Calculations on the recoil ejection of SiCl from the surface of initially bare Si(100), with buckled dimers (p(2×2)), then modified (added Cl: 5.1 per nm²) (kick along the outward normal to the group SiCl as a whole, which has 3 Si-Si bonds to the surface and whose Si lies 1.94 Å below the highest atom, 1.18 nm² cell at 0 K) with RPBE on r2SCAN geometries (remark: the same calculation in r2SCAN missed its lab check on differences between elements' cohesive energies) yield a ΔE for removal of neutral SiCl to infinity (all atoms frozen) of 5.28 eV.

With RPBE on r2SCAN geometries, we obtain for the recoil ejection of Cl from the surface of α-cristobalite SiO2(101) with 4.9 single silanols per nm², then modified (added HCl: 1.2 per nm²) (kick along the outward normal to the Cl atom, which has no covalent bonds to the surface and is outermost, 1.63 nm² cell at 0 K) (remark: not checked against measurements; it's an ion on the surface but leaves neutral, so this includes moving an electron) an E_removal (neutral Cl to infinite separation, unrelaxed) of 5.33 eV.

With r2SCAN+rVV10 on r2SCAN geometries, we obtain for the recoil ejection of S from the surface of monolayer MoS2 (PKA: outermost S with 3 S–Mo bonds to the surface, direction: outward normal, cell: 1.40 nm², temperature: 0 K) (remark: not checked against measurements) an E_removal (neutral S to infinite separation, unrelaxed) of 6.25 eV.

Calculations on the recoil ejection of Cu from the surface of clean Cu(110) (kick 25° from the outward normal at a random open azimuth to the Cu atom, which has 7 Cu-Cu bonds to the surface and is outermost, 0.72 nm² cell at 0 K) with RPBE on r2SCAN geometries (remark: the same calculation in r2SCAN missed its lab check on differences between elements' cohesive energies) yield an E_removal (neutral Cu to infinite separation, unrelaxed) of 3.17 eV.

Calculations on the recoil ejection of F from the surface of amorphous HfO2 with 6.7 OH per nm², then modified (OH replaced by F: 0.8 per nm²) (F knocked outward at 0° to the surface normal, no atom higher, 1 F-Hf bond to the substrate, 1.19 nm² supercell at 0 K) with RPBE on r2SCAN geometries (remark: not checked against measurements; a learned potential made the glass) yield an E_removal (neutral F to infinite separation, unrelaxed) of 7.03 eV.

Calculations on the recoil ejection of F from the surface of initially clean W(110) surface with F at a coverage of 3.5 × 10¹⁴ cm⁻² (PKA: outermost F with 2 F–W bonds to the surface, direction: outward normal, cell: 0.85 nm², temperature: 0 K) with r2SCAN (remark: this method missed its lab check on differences between elements' cohesive energies) yield an E_removal (neutral F to infinite separation, unrelaxed) of 5.26 eV.

With r2SCAN, we obtain for the recoil ejection of F from the surface of initially bare TiN(100), then modified (N replaced by 3 F: 1.4 per nm²) (kick along the outward normal to the F atom, which has 1 F-Ti bond to the surface and is outermost, 0.71 nm² cell at 0 K) (remark: not checked against measurements) an E_removal (neutral F to infinite separation, unrelaxed) of 6.11 eV.

With RPBE on r2SCAN geometries, we obtain for the recoil ejection of H from the surface of Si0.5Ge0.5(100), with OH on each dimer's Si and H on its Ge, on alternate sides of the row (H knocked outward at 0° to the surface normal, no atom higher, 1 H-O bond to the substrate, 1.22 nm² supercell at 0 K) (remark: not checked against measurements) an E_removal (neutral H to infinite separation, unrelaxed) of 4.01 eV.

With PBEsol on r2SCAN geometries, we obtain for the recoil ejection of Cl from the surface of Ge(111), with one Cl on each top Ge atom (kick along the outward normal to the Cl atom, which has 1 Cl-Ge bond to the surface and is outermost, 1.25 nm² cell at 0 K) (remark: the same calculation in r2SCAN missed its lab check on differences between elements' cohesive energies) an E_removal (neutral Cl to infinite separation, unrelaxed) of 3.75 eV.

With r2SCAN, we obtain for the recoil ejection of F from the surface of rearranged form of fluorinated β-Ga2O3(010), with terminal F and bridging F (kick along the outward normal to the F atom, which has 1 F-Ga bond to the surface and is outermost, 1.37 nm² cell at 0 K) (remark: not checked against measurements) an E_removal (neutral F to infinite separation, unrelaxed) of 5.16 eV.

Calculations on the recoil ejection of Cl from the surface of β-Si3N4(0001) with 6.0 NH2 and 6.0 NH per nm², then modified (NH2 replaced by Cl: 0.7 per nm²) (Cl bonded to 1 surface Si atom and 0.48 Å lower than the highest atom, initial velocity along the outward normal, 1.50 nm² supercell, T = 0 K) with RPBE on r2SCAN geometries (remark: not checked against measurements) yield an E_removal (neutral Cl to infinite separation, unrelaxed) of 4.55 eV.